SrCdOSe [#186] was studied in r²SCAN+rVV10, where its calculated minimum direct band gap equals 1.950 eV.